Simulation summary

tetragonal O3 Pb1 Sn1 (I4/m), -2% equibiaxial strain in (001) by SevenNet-l3i5 (machine-learned potential) -> E_strain 2.485 meV per atom, average of the two in-plane principal stresses (tension taken as positive) -1.149 GPa
monoclinic Ni1 Pd3 Pt4 Si8 (Pm), +2% equibiaxial strain in (001) by MACE-MPA-0 (machine-learned potential) -> E_strain 9.261 meV per atom, average of the two in-plane principal stresses (tension taken as positive) 4.898 GPa
hexagonal B2 La1 (P6/mmm), +3% equibiaxial strain in (11-20) by DFT-r2SCAN (remark: doubtful) -> E_strain 4.264 meV per atom
InGaN2 (P3m1), +1.2% biaxial strain in the (0001) plane by GFN1-xTB (tight binding) -> E_strain 2.011 meV per atom, average of the two in-plane principal stresses (tension taken as positive) 1.868 GPa
A15 Mo3Pt (Pm-3n), +2% biaxial strain in the (111) plane, other dimensions held by EAM (force field) -> E_strain 22.64 meV per atom, average of the two in-plane principal stresses (tension taken as positive) 10.95 GPa
hexagonal B1 Ba3 O7 P1 (P63mc), uniaxial [0001] strain of +0.75% by DFT-PBE -> E_strain 0.269 meV per atom, uniaxial normal stress (compression negative) 0.696 GPa
trigonal Ge3 N4 (P31c), -2% equibiaxial strain in (10-10) by PET-OMAD-S (machine-learned potential) -> E_strain 10.26 meV per atom, average of the two in-plane principal stresses (tension taken as positive) -6.705 GPa
HfO2 (Pca21), -1% biaxial strain in the (001) plane by PET-MAD-S 1.6 (machine-learned potential) -> E_strain 3.420 meV per atom, average of the two in-plane principal stresses (tension taken as positive) -5.000 GPa
rhombohedral C4 Fe3 Ru1 (R3), (11-20) in-plane biaxial strain of -2.25%, no out-of-plane cell relaxation by PET-OMAD-S (machine-learned potential) -> E_strain 16.21 meV per atom, average of the two in-plane principal stresses (tension taken as positive) -14.32 GPa
rhombohedral K1 Lu1 S2 (R-3m), -3% equibiaxial strain in (10-10) by PET-OMat-S+D3(BJ) (machine-learned potential) -> E_strain 14.90 meV per atom, average of the two in-plane principal stresses (tension taken as positive) -3.436 GPa
rhombohedral Mg1 N2 Sn1 (R3m), +3% equibiaxial strain in (11-20) by PET-MAD-S 1.6 (machine-learned potential) -> E_strain 19.38 meV per atom, average of the two in-plane principal stresses (tension taken as positive) 7.184 GPa
α-Si3N4 (P31c), -1% biaxial strain in the (11-20) plane by DFT-PBEsol -> E_strain 3.019 meV per atom, average of the two in-plane principal stresses (tension taken as positive) -4.622 GPa